Computed values

formula, symmetry, case, theory, remark, result
added Rh atom in a-Y2Si2O7, -, "+1 charge state, average over supercells", r2SCAN+rVV10 on r2SCAN geometries, not checked against measurements; a learned potential made the glass, E_m for migration 10 Å away from the lowest-energy site 2.84 eV
diffusion of the interstitial F along the (211) twin boundary in C11b WSi2, -, -, RPBE, not checked against measurements; some host atoms leave their sites in the lowest form, "energy barrier to migration along [1-20] 1.11 eV; energy barrier to migration along [21-5] 1.11 eV; migration barrier along the easiest direction, referenced to bulk 0.84 eV; migration barrier in the easiest direction minus the bulk's, plus the segregation energy -2.18 eV"
vapor-phase conversion of ReCl5 and CH3 into ReCl4 and CH3Cl by an abstraction mechanism, -, -, transition-state theory with Eckart tunneling on ωB97M-V//ωB97X-D3(BJ), not checked against measurements; strong spin-orbit coupling is left out, base-10 logarithm of the limiting high-pressure rate constant k_∞ in cm³ molecule⁻¹ s⁻¹ at 100 °C -13.4; base-10 logarithm of the limiting high-pressure rate constant k_∞ in cm³ molecule⁻¹ s⁻¹ at 200 °C -13.0; base-10 logarithm of the limiting high-pressure rate constant k_∞ in cm³ molecule⁻¹ s⁻¹ at 300 °C -12.8; base-10 logarithm of the limiting high-pressure rate constant k_∞ in cm³ molecule⁻¹ s⁻¹ at 400 °C -12.7
the reaction SiCl4* → SiCl3* + Cl* on Si-terminated TaSi2(10-12) precovered with 15.7 F per nm², -, 1.53 nm² cell, harmonic transition-state theory on RPBE//rev-vdW-DF2, "the layer has a lower arrangement that the search missed; the barrier may be far too high, as the path may not begin at the reactant's lowest pose; the surface itself rearranges; counts from the reactant's rearranged layer; the top may be too high, as its layer is in a higher form than the reactant's; the search may have missed a lower arrangement of the layer; may include a further rebuilding of the surface; may be too fast, as any rise to the separated fragments isn't counted", "log₁₀ of the reaction probability per gas-surface collision at 300 °C, without blocking by the layer -32.2"
amorphous phase of In-Ga-Zn-O with 2:3:1 cation stoichiometry, -, "In atom (bonded to 6 O at 2.16 to 2.29 Å), melt-quench model no. 5, without defects", HSE06 on r2SCAN geometries, "such values missed their lab check, which had only other elements; a learned potential made the glass", nuclear quadrupole interaction constant C_Q(¹¹⁵In) 122 MHz
interstitial H in amorphous In-Hf oxide (In:Hf = 5:1), -, "charge +1, as a hydroxyl whose O is bonded to In at 2.19 Å, Hf at 2.23 Å, In at 2.28 Å, with the next O 1.89 Å from H", r²SCAN, a learned potential made the glass; this method's wavenumbers just missed their lab check, O-H stretching frequency in the harmonic approximation 3410 cm^-1; O-H bond length 0.981 Å; Bader charge of the hydrogen atom 0.61 e
the aqueous cleavage of the Al-N bond of AlF2(H2O)-NHAl(OH)2(H2O) (a cluster model of AlN) by F⁻, -, "3 further explicit waters, etchant at 1 mol/L, a path on which the metal first binds the new group", PBE0-D3(BJ)/SMD//B3LYP-D4, "this method missed its lab check; the metal has fewer neighbors than in many solids, so may react far more easily than its film; the metal may hold too few waters; ωB97M-V's barriers on metals are below measured ones; forms with a further bridge, which can be much lower, were left out", ΔG‡ at 25 °C (maximum rise in G from the reactants or any prior minimum) 40.9 kJ mol⁻¹; log10 of the per-bond transition state theory rate in s⁻¹ at 25 °C in 1 M etchant 5.6
monoclinic ZrO2, P21/c, "F on O's site next to Hf on Zr's site, charge 0, spin 1/2, on the O site with 3 Zr at a mean 2.09 Å, about C1 symmetry, nucleus: Zr with 7 O at 2.09 to 2.28 Å, 3.37 Å from the atom with the most spin", HSE06, "hardly checked against measurements for such a metal; much of the isotropic part may be the PAW potential's error; the isotropic part is numerically unsure by about 3 MHz; the orbital term is left out, and may be large; the isotropic part lacks core polarization", ⁹¹Zr hyperfine interaction tensor eigenvalue closest to zero 12.1 MHz; A(⁹¹Zr) principal value (middle in magnitude) 23.6 MHz; largest-magnitude principal value of the ⁹¹Zr hyperfine tensor 26.9 MHz
the reaction Ti(C6H6)2* → Ti(C6H6)* + C6H6* on Si-terminated C54-TiSi2(111) precovered with 1.7 C6H6 per nm², -, 1.82 nm² cell, RPBE//rev-vdW-DF2, "the path may rise further; only an estimate, as no saddle converged; the reactant is unbound in this method, so this means little", activation energy from the adsorbed reactant 0.77 eV
C, Fd-3m, "interstitial C at the 90° Shockley partial, Burgers vector 1/6⟨112⟩, line along ⟨110⟩, glide plane (111), core structure: glide set, with the double-period reconstruction, one defect per 10.1 Å of line", r²SCAN, this method missed its lab check in Si, "segregation energy to the dislocation for charge state 0, sign chosen so that positive means attraction 7.32 eV; segregation energy to the dislocation for charge state +1, sign chosen so that positive means attraction 7.56 eV; segregation energy to the dislocation for charge state -1, sign chosen so that positive means attraction 8.23 eV"
gaseous Co(CO)(NO), -, name: carbonyl(nitrosyl)cobalt, G0W0@ωB97X-D3(BJ)//ωB97X-D3(BJ), not checked against measurements; spin-contaminated, "ionization energy of occupied level 1, counted from the highest, degenerate levels grouped 7.8 eV; ionization energy of occupied level 2, counted from the highest, degenerate levels grouped 8.2 eV; ionization energy of occupied level 3, counted from the highest, degenerate levels grouped 8.5 eV; ionization energy of occupied level 4, counted from the highest, degenerate levels grouped 8.7 eV; ionization energy of occupied level 5, counted from the highest, degenerate levels grouped 8.9 eV; ionization energy of occupied level 6, counted from the highest, degenerate levels grouped 9.4 eV"
(101) surface of α-cristobalite SiO2 with 4.9 Q³ silanols per nm², -, "reaction O-In(NMe2)2* + NH3 → O-In(NH2)(NMe2)* + HNMe2 (co-reactant's ligand exchange; following O-H* + In(NMe2)3 → O-In(NMe2)2* + HNMe2; the grafted In is bonded to one O and one OH of the surface), A_cell = 1.63 nm²", r2SCAN+rVV10, the saddle covers only a later part of the step; the starting surface has a lower form, saddle-point distance R(In···N) of the bond formed in the reaction 2.11 Å; saddle-point distance R(H···O) of the bond formed in the reaction 1.27 Å; saddle-point distance R(H···N) of the bond formed in the reaction 1.03 Å; saddle-point distance R(N···H) of the bond broken in the reaction 1.23 Å; saddle-point distance R(O···H) of the bond broken in the reaction 1.99 Å; saddle-point distance R(In···N) of the bond broken in the reaction 2.26 Å
diffusion of the interstitial N along the coincidence interface of Al3Sc(111) with Ru(0001), -, "matched at 3:13 surface cells, rotated by 16.1°, Ru strained by 2.7% and 2.7%", PBEsol, the same calculation in r2SCAN missed its lab check; an idealized interface, energy of the defect at the boundary minus that of the same defect in bulk Al3Sc -0.62 eV
amorphous phase of In-Ga-Zn-O with 4:1:1 cation stoichiometry, -, "In atom (with a share of the trapped electrons; neighbours O at 2.09, 2.11 and 2.15 Å; nearest metal In at 2.85 Å; 3.78 Å from the defect) at interstitial H (charge -1; as a hydroxyl; nearest metals Ga at 2.4 Å, In at 2.7 Å, In at 2.7 Å, In at 2.9 Å and In at 3.1 Å)", r²SCAN, "a learned potential made the glass; metals trap two of the electrons, and in HSE06 such forms are almost never as stable as charge +1; includes a lasting rearrangement of the glass", number of s electrons gained within the atom's sphere on introducing the defect 0.07
reaction SiH3CH3* → CH3* + SiH3* on Co/Si-terminated CoSi(100) precovered with 3.4 CO per nm², -, slab cell with a surface area of 1.17 nm², r2SCAN+rVV10//rev-vdW-DF2, not checked against measurements; the slab's lower magnetic state isn't used, ΔE_rxn (species adsorbed separately) -0.23 eV
pristine Si0.5Ge0.5(100) in the p(2×2) asymmetric-dimer configuration, -, "one impact of a neutral 35 eV Ar atom, incidence: normal, impact parameters: 0.80 Å (first-layer Ge) and 1.81 Å (Ge, 1.5 Å deep), slab temperature: 0 K, depth origin: topmost host atom, positive downward", r2SCAN molecular dynamics, "one trajectory, not a mean", kinetic energy of the substrate at t = 1 fs 0.00 eV; kinetic energy of the substrate at t = 6 fs 0.00 eV; kinetic energy of the substrate at t = 11 fs 0.00 eV; kinetic energy of the substrate at t = 16.2 fs 0.07 eV; kinetic energy of the substrate at t = 21.8 fs 1.95 eV; kinetic energy of the substrate at t = 23.1 fs 3.83 eV
clean Al(111), -, "ordered monolayer of the phosphonic acid C6H7O3P (R-PO(OH)2 → RPO3H* + ½ H2, R = phenyl), grafting density 4.84 molecules/nm², 2 per simulation cell", rev-vdW-DF2, this kind of calculation missed its lab check; such tilts were far too large, average tail tilt angle from the surface normal 15 °
Rh thermal ALD process [RhCl(PF3)2]2/O2 on Rh(211), -, "doses: 10 Pa for 2 s then 100 Pa for 10 s, with 5 s purges", a mean-field microkinetic model on rev-vdW-DF2 (worse than guessing on published processes), "this model missed its lab check; every site acts as a step edge in the model; crowding rests on a rough rule; saturation is unsure, as dense layers rebuild the surface; by-products leave only because the model's crowding weakens their binding; unlimited, CVD-like growth from an endless supply of gas, with solid RhO2 favoured", net number of Rh atoms deposited per unit area per cycle at 400 °C 19 atoms/nm²
4H-SiC, P63mc, "Ga on Si's site next to Si on C's site, 4H polytype, charge 0, Cs symmetry, local vibrational mode: the highest of 2, in a phonon gap", HSE06 at r2SCAN's lattice, "its lab check passed, but had no case like this", harmonic frequency ω 674 cm^-1
adsorbate-free rutile-type GeO2(110), -, "ordered monolayer of C6H6O (R-OH → RO* + H*, R = phenyl, H* on a surface anion), grafting density 3.74 molecules/nm², 2 per simulation cell", optB88-vdW on rev-vdW-DF2 geometries, this kind of calculation missed its lab check; sensitive to the slab's thickness; such changes were mostly too negative, coating-induced vacuum level shift without band bending -1.35 eV
β-Ga2O3, C2/m, "F on O's site next to Zn on Ga's site, charge 0, on the O site with 3 Ga at 1.84 to 1.94 Å and the Ga site with 4 O at 1.84 to 1.87 Å", r²SCAN, -, ⟨q_Bader⟩ over 2 O atoms at 2.3 Å from the defect centre -1.29 e; Bader atomic charge at a single O site (distance to defect centre: 2.5 Å) -1.29 e; ⟨q_Bader⟩ over 2 Ga atoms at 2.8 Å from the defect centre 2.01 e; ⟨q_Bader⟩ over 2 O atoms at 3.1 Å from the defect centre -1.29 e; ⟨q_Bader⟩ over 2 Ga atoms at 3.1 Å from the defect centre 1.91 e; ⟨q_Bader⟩ over 2 O atoms at 3.2 Å from the defect centre -1.30 e
wurtzite aluminium nitride, -, "Ag at the Al position (Ag(Al)), charge +1, spin 3/2, about C3v symmetry, nucleus: Al with 4 N at 1.87 to 1.89 Å, 3.17 Å from the atom with the most spin, mean of 6 alike", HSE06, the isotropic part lacks core polarization, ²⁷Al Fermi contact coupling A_iso -5.61 MHz; b(²⁷Al) = (A_∥ − A_iso)/2 0.42 MHz
HCO on F/Ir(211) at an F precoverage of 12.8 atoms/nm², -, slab cell with a surface area of 1.09 nm², rev-vdW-DF2, "the layer rearranges into a higher form than its reference, and a lower one may exist", closest C(ads)–Ir(surf) contact 1.97 Å; closest O(ads)–Ir(surf) contact 2.14 Å; d(C–H) in the adsorbate 1.11 Å; d(C–O) in the adsorbate 1.24 Å
interstitial H near the interface of SiO2 on relaxed Si0.25Ge0.75(001), -, "in the Si0.25Ge0.75, 8.6 Å from interface 1, relaxed at charge +1 with bonds to 1 Ge + 1 Si and at charge -1 with bonds to 1 Si", HISS, one site in one model; a metastable level in HSE06; the same calculation in HSE06 missed its lab check, "ε(+1/0) − E_VBM, Si0.25Ge0.75 0.80 eV; ε(0/-1) − E_VBM, Si0.25Ge0.75 0.34 eV"